When the (10-10) surface of Sc3RuGa2Al3 [P-62m] (5.7 Å film) is calculated with PBEsol, the density of electronic states g(E) within roughly 0.2 eV on either side of the Fermi level is 1.166 states/eV per atom.
We ran HISS+SOC on the (010) facet of MoTa2Ti [Immm] (d_slab = 9.2 Å) and found that its density of electronic states g(E) within roughly 0.2 eV on either side of the Fermi level is 0.644 states/eV per atom.
When In7Ir2Ca [I4/mmm] is calculated with HSE06, the density of electronic states g(E) within roughly 0.2 eV on either side of the Fermi level is 0.461 states/eV per atom.
When the (110) facet of GaMnSi [I4/mmm] (d_slab = 8.3 Å) is calculated with HSE06, the density of electronic states g(E) within roughly 0.2 eV on either side of the Fermi level is 0.298 states/eV per atom, the spin polarisation near the Fermi level is -41.56 % and the largest on-site spin moment is 3.791 Bohr magnetons.